Calculated properties

According to r²SCAN, Be$_{6}$Ir$_{7}$U$_{4}$ [Im$\bar{3}$m] has a density of 15.13 g/cm³, an energy above competing phases of 168 meV/atom, a cohesive energy of 6.04 eV/atom and a states at Fermi level of 0.63 per eV per atom.